Calculated properties

We ran r2SCAN on Rh2B (space group P63/mmc) and found that its ΔHf is -0.25 eV per atom.
We ran r2SCAN on monoclinic Fe1 Pd1 S1 (space group #11) and found that its ΔHf is -0.19 eV per atom.
When hexagonal Br9 Mg1 Rb3 Ti1 (space group #182) is calculated with r2SCAN, the V/N is 32.5 Å³/atom.
When a (100) slab of monoclinic Ni1 P4 Pt1 (space group #14) (no spin) is calculated with r2SCAN, the surface energy per unit area is 1.37 J m⁻².
When monoclinic Mg3 O6 W1 (space group #7) is calculated with r2SCAN+U, the G-modulus is 90 GPa and the elastic modulus (E) is 228 GPa.
When monoclinic N6 Sr5 Ti2 (space group #15) is calculated with Boltzmann equation in the hybrid HSE06, the coherence (tunnelling) conductivity normalised to total κL at room temperature (HSE06 + BTE) is 24.55 %, the lattice thermal conductivity anisotropy ratio κ_max/κ_min at room temperature (BTE, HSE06) is 1.32, the κL along the lowest-κ direction at room temperature (HSE06, BTE) is 1.47 W/(m·K), the mean relative phonon linewidth at room temperature (BTE, HSE06) is 2.99 % and the orientation-averaged phonon thermal conductivity at room temperature calculated with the HSE06 hybrid functional is 1.7 W/(m·K).
When hexagonal K1 Sb1 Sn1 (space group #186) is calculated with r2SCAN+rVV10, the theoretical density is 4.31 g cm⁻³, the E_hull (compound itself excluded from the hull) is -38 meV atom⁻¹ and the energy of cohesion is 2.82 eV per atom.
We ran Boltzmann equation in PET-MAD, on a structure that the potential relaxed and DFT didn't on tetragonal B2 La2 O7 Zn1 (space group #113) (temperature: 300) and found that its MLIP-BTE ⟨κ_lat⟩ at room temperature is 5.42 W/(m·K), its lattice thermal conductivity along the most conductive direction at room temperature from the Boltzmann transport equation with a machine-learned potential is 5.64 W/(m·K), its lowest directional lattice thermal conductivity at room temperature from the Boltzmann transport equation with a machine-learning interatomic potential is 4.97 W/(m·K), its lattice thermal conductivity anisotropy ratio κ_max/κ_min at room temperature (BTE, machine-learned potential) is 1.13, its MLIP-BTE average κ_lat at room temperature with no isotope scattering is 5.44 W/(m·K) and its mean relative phonon linewidth at room temperature (BTE, machine-learning potential) is 2.08 %.